Computed values

| Compound | Space group | Theory | Heat of formation [eV/atom] |
|---|---|---|---|
| orthorhombic V₂NaO₄ | Pmmn, No. 59 | r2SCAN+U | -2.40 |